With ωB97X-D3(BJ), we obtain for the pre-reaction complex of the gas-phase protolysis Ga(CH₃O)₂F + CH₃OH → Ga(CH₃O)₃ + HF (singlet) a length of the Ga–F bond that is cleaved in the reaction of 1.79 Å, a Mayer bond order of the Ga–F bond broken in the reaction of 0.91, a length of the H–O bond that is cleaved in the reaction of 0.97 Å, a Mayer bond order of the H–O bond broken in the reaction of 0.94, a Ga-O internuclear distance for the bond formed in going from reactants to products of 2.06 Å and a Mayer bond order (MBO) of the Ga–O bond created during the reaction of 0.42.
Calculations on the pre-reaction complex of the gas-phase protolysis GaF₃ + H₂O₂ → Ga(OOH)F₂ + HF (singlet) with ωB97X-D3(BJ) yield a length of the Ga–F bond that is cleaved in the reaction of 1.78 Å, a Mayer bond order of the Ga–F bond broken in the reaction of 0.89, a length of the H–O bond that is cleaved in the reaction of 0.99 Å, a Mayer bond order of the H–O bond broken in the reaction of 0.92, a Ga-O internuclear distance for the bond formed in going from reactants to products of 2.06 Å and a Mayer bond order (MBO) of the Ga–O bond created during the reaction of 0.47.
Calculations on the transition state of the gas-phase ligand exchange GaF3 + Si(CH3)3(N(CH3)2) → Ga(N(CH3)2)F2 + SiF(CH3)3 (singlet path) with ωB97X-D3(BJ) yield a breaking Ga–F bond length of 1.93 Å, a bond order (Mayer) of the Ga–F bond undergoing cleavage of 0.48, a breaking Si–N bond length of 2.22 Å, a bond order (Mayer) of the Si–N bond undergoing cleavage of 0.47, a forming Ga–N bond length of 1.90 Å and a Mayer bond order (MBO) of the Ga–N bond being formed of 0.80.
With ωB97X-D3(BJ), we obtain for the homogeneous gas-phase protolytic reaction between Ga(CH₃)₂F and HF producing Ga(CH₃)F₂ and CH₄ a newly formed Ga–F bond distance in product 1 of 1.75 Å, a MBO of the newly formed Ga–F bond in product 1 of 0.99, a Hirshfeld charge q(Ga) in the first product of 0.69 e, a newly formed H–C bond distance in product 2 of 1.10 Å and a H–C Mayer bond order in the second product (new bond) of 1.00.